Computed values

| compound | space group | case | theory | remark | result |
|---|---|---|---|---|---|
| FeSr₂O₂F₂ | I4/mmm | - | r²SCAN+rVV10 | - | volume per atom 14.5 A^3/atom |
| BeBa₃N₂O | P4/mmm | - | HSE06 | - | lowest q = 0 optical phonon frequency ν_opt (minus sign if imaginary) 44.82 cm⁻¹ |
| Sn₂SeS₃ | R3̄m | - | r2SCAN | - | lowest q = 0 optical phonon frequency ν_opt (minus sign if imaginary) 59.67 cm⁻¹ |
| magnesium copper gallium selenide (Mg₂CuGaSe₄) | I4̄2m | at the lattice parameters of Mg₂CuGaS₄ | HSE06 | - | calculated minimum direct energy gap 2.889 eV |
| germanium(IV) selenide | P3̄m1 | - | vdW-DF3-opt2 | doubtful | DOS within ~0.4 eV of E_F 0.379 states/eV per atom |
| SrSiSO₆ | P312 | - | PBEsol | - | electron effective mass m* 0.62 mₑ |
| Ba2SrCu3O6 | C2/m | - | r2SCAN | doubtful: the average over energy may be far from the value at the Fermi level itself, and can even change the other way | DOS within ~0.4 eV of E_F 0.197 states/eV per atom |
| ScTiO | P4/nmm | - | PBEsol | - | basal-plane resistivity scaling figure of merit (ρ_0λ) 10.90 10⁻¹⁶ Ω m²; ρλ along the c-axis 16.15 10⁻¹⁶ Ω m²; polycrystalline Poisson's ratio ν (Hill average) 0.272; v_L (polycrystal) 7.636 km/s; transverse acoustic velocity v_T in polycrystalline form 4.272 km/s; θ_D from elastic constants 602.9 K |
| Ti₃Co₂In₃ intermetallic | P6̄2m | at the lattice parameters of Zr₃Co₂In₃ | MACE-MPA-0 (machine-learned potential) | - | lowest q = 0 optical phonon frequency ν_opt (minus sign if imaginary) -65.30 cm⁻¹ |
| Mg₆ZnGa intermetallic | Pm3̄ | - | r²SCAN+D3(BJ) | - | DOS within ~0.2 eV of E_F 0.294 states/eV per atom |
| aluminum gallium antimonide (AlGa₃Sb₄) | P4̄3m | - | HSE06 | - | calculated band gap 1.07 eV |
| Zn2Hf2S5O | P1 | - | PBEsol | - | volume per atom 18.9 A^3/atom |
| Ba2STe | P4/mmm | - | MS2 | - | volume per atom 38.4 A^3/atom |
| MgCdGe2As4 | I-4 | - | HSE06 | - | calculated minimum direct energy gap 1.029 eV |
| Sn3SiGe4 | Pmm2 | at 6 GPa | vdW-DF-cx | - | DOS within ~0.2 eV of E_F 0.041 states/eV per atom |
| V₂TiCN₂ | I4mm | - | LDA | - | volume per atom 8.7 A^3/atom |